{"compound": "K3Zr8O8N4", "space_group": "P-3m1", "method": "r²SCAN", "net magnetic moment μ [μB/atom]": 0.0}
{"compound": "CuAl3P2Se2", "space_group": "P-4m2", "method": "HSE06", "E_form [eV/atom]": -0.8}
{"compound": "TaMo4C5", "space_group": "P63/mmc", "method": "r²SCAN", "computed energy gap [eV]": 0.0}
{"compound": "Ni2GeSi", "space_group": "Pmn21", "system": "(111) surface, no spin", "method": "LDA", "surface energy [J/m2]": 1.9}
{"compound": "Re9Al8Si10", "space_group": "P4/nmm", "method": "r²SCAN", "V/N [Å³ per atom]": 13}
{"compound": "Al2Ti4N3", "space_group": "P-3m1", "system": "neutral aluminum vacancy, Al-rich chemical potentials", "method": "r²SCAN", "formation energy [eV]": 2.2}
{"compound": "Cs4(NH2)2S", "space_group": "P4/mbm", "method": "r2SCAN+rVV10", "net magnetic moment μ [μB/atom]": 0.0}
{"compound": "LuCuHfS4", "space_group": "P4122", "system": "neutral sulfur vacancy, S-rich chemical potentials", "method": "r²SCAN", "formation energy [eV]": 3.4}
{"compound": "Cs2AgYCl6", "space_group": "Fm-3m", "method": "DD-RSH-CAM with spin-orbit coupling", "computed energy gap [eV]": 7.6}
{"compound": "Cs2AgVTe4", "space_group": "Fddd", "method": "r2SCAN+rVV10", "E_form [eV/atom]": -0.8}
{"compound": "Mg4Ti3N6", "space_group": "R-3m", "method": "r²SCAN", "E_hull (compound itself excluded from the hull) [meV per atom]": 24, "DOS(E_F) [per eV per atom]": 0.14}
{"compound": "Rb2Ba22Si8O39", "space_group": "P2/m", "method": "r²SCAN", "net magnetic moment μ [μB/atom]": 0.0}